## RuAl5 in I4/mcm, on the lattice of CoAl5
GGA-PBEsol results
intrinsic resistivity at 300 K: 32.3 μΩ cm